[GGA-PBEsol] YSi in No. 63 (remark: not checked against measurements): unbound Schottky defect formation energy per f.u. = 4.56 eV, E_f of an antisite pair at infinite separation = 7.21 eV, Y Frenkel pair formation energy for well-separated defects = 8.43 eV, Si Frenkel pair formation energy for well-separated defects = 5.16 eV
[RPBE] HfSi in Pnma (remark: not checked against measurements): unbound Schottky defect formation energy per f.u. = 4.00 eV, E_f of an antisite pair at infinite separation = 7.76 eV, Hf Frenkel pair formation energy for well-separated defects = 10.93 eV, Si Frenkel pair formation energy for well-separated defects = 6.44 eV
[GGA-PBEsol] CaSi in No. 63 (remark: not checked against measurements): unbound Schottky defect formation energy per f.u. = 3.15 eV, E_f of an antisite pair at infinite separation = 5.41 eV, Ca Frenkel pair formation energy for well-separated defects = 5.06 eV, Si Frenkel pair formation energy for well-separated defects = 4.01 eV
[GGA-PBEsol] W5Si3 in I4/mcm (remark: not checked against measurements): unbound Schottky defect formation energy per f.u. = 5.56 eV, E_f of an antisite pair at infinite separation = 2.09 eV, W Frenkel pair formation energy for well-separated defects = 6.49 eV, Si Frenkel pair formation energy for well-separated defects = 6.10 eV
[GGA-PBEsol] NiAl in No. 221 (remark: not checked against measurements): unbound Schottky defect formation energy per f.u. = 2.52 eV, E_f of an antisite pair at infinite separation = 2.79 eV, Ni Frenkel pair formation energy for well-separated defects = 4.55 eV, Al Frenkel pair formation energy for well-separated defects = 7.52 eV
[RPBE] ScAl in No. 221 (remark: not checked against measurements): unbound Schottky defect formation energy per f.u. = 1.42 eV, E_f of an antisite pair at infinite separation = 1.73 eV, Sc Frenkel pair formation energy for well-separated defects = 4.59 eV, Al Frenkel pair formation energy for well-separated defects = 3.72 eV
[RPBE] Pt2Al3 in No. 164 (remark: not checked against measurements): unbound Schottky defect formation energy per f.u. = 7.19 eV, E_f of an antisite pair at infinite separation = 4.04 eV, Pt Frenkel pair formation energy for well-separated defects = 2.77 eV, Al Frenkel pair formation energy for well-separated defects = 2.82 eV
[r²SCAN] HfSi2 in No. 63 (remark: not checked against measurements): unbound Schottky defect formation energy per f.u. = 1.89 eV, E_f of an antisite pair at infinite separation = 5.14 eV, Hf Frenkel pair formation energy for well-separated defects = 7.00 eV, Si Frenkel pair formation energy for well-separated defects = 4.17 eV
[RPBE] PtAl in P213 (remark: not checked against measurements): unbound Schottky defect formation energy per f.u. = 2.88 eV, E_f of an antisite pair at infinite separation = 3.56 eV, Pt Frenkel pair formation energy for well-separated defects = 5.10 eV, Al Frenkel pair formation energy for well-separated defects = 6.18 eV
[GGA-PBEsol] Al2Lu in No. 227 (remark: not checked against measurements): unbound Schottky defect formation energy per f.u. = 5.23 eV, E_f of an antisite pair at infinite separation = 2.99 eV, Al Frenkel pair formation energy for well-separated defects = 5.44 eV, Lu Frenkel pair formation energy for well-separated defects = 7.81 eV
[RPBE] RhAl in No. 221 (remark: not checked against measurements): unbound Schottky defect formation energy per f.u. = 1.52 eV, E_f of an antisite pair at infinite separation = 5.09 eV, Rh Frenkel pair formation energy for well-separated defects = 7.39 eV, Al Frenkel pair formation energy for well-separated defects = 7.85 eV
[r²SCAN] Ni3Si in Pm-3m (remark: not checked against measurements; uses lower magnetic states in which it wasn't relaxed): unbound Schottky defect formation energy per f.u. = 6.44 eV, E_f of an antisite pair at infinite separation = 1.99 eV, Ni Frenkel pair formation energy for well-separated defects = 5.07 eV, Si Frenkel pair formation energy for well-separated defects = 6.34 eV